Calculated properties

formula & case & theory & remark & In magnetic moment (Hirshfeld) [μB] & total magnetisation [μB] \\
\hline
one In atom on free-standing pristine monolayer 1H-WSe$_{2}$, at 4% biaxial tension & at the site where it adsorbs & r²SCAN+rVV10 & the spin state depends on the k-mesh & 0.00 & 1 \\